tetragonal ordered Mg$_{0.4}$Zn$_{0.6}$Se$_{0.2}$S$_{0.8}$ (#119) by r2SCAN -> K$_0$ 67 GPa
VCrAs2 (Pmc21) by r2SCAN -> average volume per atom 16.4 Å³/atom
monoclinic In$_{10}$SnS$_{14}$ (#6) by r2SCAN, of the electrons alone, at long wavelengths -> refractive index anisotropy (Δn) 0.038, refractive index (RI) 2.774
monoclinic NiMnV$_4$O$_{12}$ (#5) by Boltzmann equation in r2SCAN+U -> relative contribution of phonon coherences to the lattice thermal conductivity at 300 K (BTE, r2SCAN+U) 19.00 %, r2SCAN+U BTE mode-averaged phonon linewidth normalized by frequency at 300 K 3.20 %
orthorhombic Ca$_7$Tl$_2$AlO$_2$ (#65), (0 1 0) surface plane by r2SCAN+rVV10 -> work function Φ 3.18 eV
Zn5TeSe4 (I-4m2), (118) surface by r2SCAN+rVV10 -> surface energy per unit area 0.63 J/m²
1T-WS2 (P-3m1) by vdW-DF3-opt2 -> formation enthalpy -0.61 eV per atom; vs experimental value: WS2 (P63/mmc): formation enthalpy = -62 kcal/mol (298 K)
rhombohedral BiSn$_3$Te$_4$ (#166) by r2SCAN+rVV10 -> magnetic moment per atom 0.00 μ_B/atom
CaLaMnTaO6 (Pc) by r2SCAN+U -> formation enthalpy -3.27 eV per atom
tetragonal Cu$_6$ZnFe$_2$Ge$_3$S$_{12}$ (#82) by r2SCAN (remark: without scattering by spins) -> κ$_{ph}$,a (300 K, r2SCAN BTE) 7.25 W/mK, κ$_L$ along b at 300 K (r2SCAN, phonon BTE) 7.25 W/mK, lattice thermal conductivity along [001] at 300 K obtained by solving the BTE with r2SCAN force constants 6.90 W/mK, κ$_L$ (avg., isotopically pure, 300 K, r2SCAN-BTE) 7.18 W/mK, largest eigenvalue of κ$_{lat}$ (r2SCAN, phonon BTE, T = 300 K) 7.25 W/mK
orthorhombic YCoNi (#74) by r2SCAN -> calculated bandgap 0.00 eV
tetragonal La$_2$Cu$_5$Ge$_3$ (#99), spin-orbit: if heavy by phonons alone in r2SCAN, at 300 K -> ρ$_{ph}$(300 K) from r2SCAN with any SOC correction 27.85 micro-ohm cm, electron MFP at 300 K (r²SCAN, incl. SOC correction if any) 6.1 nm
orthorhombic La$_4$IrSe$_3$ (#65) by optB86b-vdW -> magnetic moment per atom 0.00 μ_B/atom
orthorhombic ScNbO$_4$ (#63) by r2SCAN with the gap of HSE06, with independent particles -> largest principal refractive index at 450 nm 2.40
trigonal BaSr$_2$O$_3$ (#164) by r2SCAN -> largest eigenvalue of κ$_{lat}$ (r2SCAN, phonon BTE, T = 300 K) 4.24 W/mK
cubic TlPaO$_3$ (#221), (3 1 0) surface plane by r2SCAN -> surface energy per unit area 0.90 J/m²
trigonal ordered AgIn$_{0.5}$Ga$_{0.5}$O$_2$ (#164) by r2SCAN -> ρ 7.22 g/cm3, energy relative to the most stable decomposition products 47 meV atom⁻¹, cohesion energy 4.06 eV per atom
alpha-As$_2$Te$_3$ by Boltzmann equation in r2SCAN+rVV10 -> coherence fraction κ$_C$/(κ$_P$ + κ$_C$) at 300 K from r2SCAN BTE calculations 10.99 %, lattice thermal conductivity anisotropy ratio κ$_{max}$/κ$_{min}$ at 300 K (BTE, r2SCAN) 3.99, minimum principal component of κ$_{ph}$(300 K) from the BTE at the r²SCAN level 0.53 W/mK, r2SCAN BTE mode-averaged phonon linewidth normalized by frequency at 300 K 2.90 %, mean κ$_{lat}$ at T = 300 K obtained by solving the phonon Boltzmann equation with r2SCAN force constants 1.20 W/mK; vs experimental value: thermal conductivity = 2.5 W/(m K) (298 K)
stannite Ag2CdGeSe4 (I-42m) by r2SCAN+rVV10, harmonic -> minimum optical phonon frequency at q = 0 (r2SCAN, imaginary given as negative) 20 1/cm, r2SCAN wavenumber of the highest optical mode at Γ excluding the non-analytical term 272 1/cm, min. cell-doubling phonon freq. (r2SCAN, imaginary as negative) -12 1/cm, largest imaginary phonon frequency (r2SCAN, given as negative, 0 if none) -12 1/cm, max. phonon freq. (r2SCAN) 283 1/cm
rhombohedral Li$_5$MgIn$_2$ (#166), spin-orbit: if heavy by phonons alone in r2SCAN, at 300 K -> ρ$_{ph}$(300 K) from r2SCAN with any SOC correction 11.03 micro-ohm cm, electron MFP at 300 K (r²SCAN, incl. SOC correction if any) 10.8 nm
MnTiSe4 (P2/m) by r2SCAN -> modulus of rigidity 15 GPa, modulus of elasticity 37 GPa
tetragonal Si$_2$BP (#122), (1 1 0) surface plane by r2SCAN+rVV10 -> surface energy per unit area 2.07 J/m²
orthorhombic HfZrN (#65) by r2SCAN -> rms electron velocity at the Fermi level 4.86 10⁵ m/s, plasma frequency along the a axis 3.26 eV, plasma energy along the b direction 3.02 eV, plasma frequency for light polarized along c 5.34 eV
monoclinic Ca$_3$Ga$_2$P$_4$ (#15) by HSE06 -> calculated smallest direct band-gap energy E$_g$,dir 1.78 eV, calculated band-gap energy (incl. SOC) 1.68 eV